First-principles data

## hydroxylated α-cristobalite SiO2(101) (single silanols, 4.9 OH/nm²), band of the antisymmetric C-H stretch of CH2 bonded to two C (one mode per cell) at the reacting site after the step Ru(chd)(CO)3 → Ru(chd)(CO)2* + CO (chd = 1,3-cyclohexadiene), 1.6 nm² surface cell
r2SCAN+rVV10 results
remark: such values missed their lab check in r2SCAN+rVV10; the product may have lower forms
harmonic frequency: 3064 1/cm
ν_anh (Morse estimate): 2930 1/cm
harmonic wavenumber after deuteration (H → D): 2266 1/cm

## baddeleyite-type HfO2, H–W defect pair (H_i–W_Hf), charge 0, C1 symmetry, local vibrational mode: the 2nd highest of 3, a bend or wag of H across its bond to W
HSE06 at r2SCAN's lattice results
harmonic vibrational frequency: 1260 1/cm

## (2×1)-reconstructed Si(100) surface with each dimer atom capped by a single H, gain peak (mostly the antisymmetric C-H stretch of CH3 bonded to O) in the infrared difference spectrum (after less before, reacting groups only, field normal to the surface, 20 cm-1 line width) of the step Si-H* + Hf(MeCp)2Me(OMe) → Si-Hf(MeCp)2(OMe)* + CH4, 1.2 nm² surface cell
r2SCAN+rVV10 results
remark: the product may have lower forms
harmonic frequency: 3037 1/cm

## pristine Mo(110) slab, band of the bend of OH bonded to three Mo (the higher in wavenumber of 2 such; one mode per cell) at the reacting site after the step H2O → OH* + H* (H2O dissociates at a bond to H), 1.1 nm² surface cell
DFT (PBEsol) results
remark: such values missed their lab check in r2SCAN+rVV10; the product may have lower forms
harmonic frequency: 589 1/cm

## pristine Ru(0001) slab, band of the symmetric C-H stretch of CH2 bonded to C and Zn (one mode per cell) at the reacting site before the step ZnEt* → Zn* + Et* (earlier: ZnEt2 dissociates at its bond to Et), 1.0 nm² surface cell
DFT (PBEsol) results
remark: such values missed their lab check in r2SCAN+rVV10
harmonic frequency: 2946 1/cm

## amorphous InGaZnO4 surface carrying 6.9 × 10¹⁴ OH/cm², band of the bend of OH bonded to two Zn (one mode per cell) at the reacting site before the step O-H* + TiCl4 → O-TiCl3* + HCl, 1.2 nm² surface cell
rev-vdW-DF2 results
remark: such values missed their lab check in r2SCAN+rVV10; one small patch, and a learned potential made the glass
harmonic frequency: 887 1/cm

## β-Si3N4, Si–Ge defect pair (Si_N–Ge_Si), charge +2, Cs symmetry, local vibrational mode: the highest of 3, mainly a stretch of N-Si
PBEsol at r2SCAN's lattice results
remark: may lie within the host's longitudinal optical band
harmonic vibrational frequency: 1126 1/cm